Compound & Symmetry & Method & Reflectance (450 nm) [%] & Reflectance (550 nm) [%] & Reflectance (633 nm) [%] & Reflectance (650 nm) [%] \\
\hline
Pt$_{7}$Nd$_{3}$Sb$_{4}$ & No. 12 & r2SCAN & 50 & 49 & 50 & 50 \\